Calculated properties

[r2SCAN meta-GGA] RbAg2AuS2 (C2/m), +1.6% biaxial strain in the (010) plane: static ε_r = 8.1
[GGA-PBEsol] MgCdZnS3 (R3m), +1% uniaxial strain along [11-20]: static ε_r = 8.6
[r2SCAN meta-GGA] TlGaCl2F4 (C2/m): static ε_r = 11.0
[r2SCAN+D4] barium monotelluride (P6_3/mmc), at 1.5 GPa: static ε_r = 11.2
[GGA-PBEsol] ordered Mg0.25Hg0.75S (C2/m) (remark: doubtful): static ε_r = 30.1
[GGA-PBEsol] MgCu2SiS4 (Pmn2_1): static ε_r = 8.9
[N12] BeCdO2 (P-4m2) (remark: doubtful): static ε_r = 10.5
[r2SCAN+D3(BJ)] Cs3KRb2Au3Cl3 (Cm): static ε_r = 5.5
[GGA-PBEsol] LiTiRhSi (F-43m): static ε_r = 30.5
[r2SCAN meta-GGA] ordered Ge0.25Si0.75C (P-4m2), +1.5% uniaxial strain along [001]: static ε_r = 10.1
[r2SCAN meta-GGA] K2CdSnS4 (I-42m), +0.5% biaxial strain in the (110) plane: static ε_r = 8.6
[r2SCAN meta-GGA] ordered YHf0.5Zr0.5NO2 (C2), on the lattice of La2HfZrN2O4: static ε_r = 61.0